Simulation summary

crystal  space group  functional  cell volume per atom [A^3/atom]
Fe2SrO6  P-31m  PET-OMat-S (machine-learned potential)  13.0
ZrBi2Ag2O4Se2  I4/mmm  PBEsol  16.2
HgAg7Sc2Y2  P1  PBEsol  19.5
TiY5N6  C2/m  PBEsol  13.3
AlZn8Pt6  R-3  r²SCAN  16.0
V2SeS3N6Cl4  P1  HSE06+D3  19.8
RbSrSb  P4/nmm  vdW-DF2  48.1
TaGaSrO5  C2/c  HSE06  13.7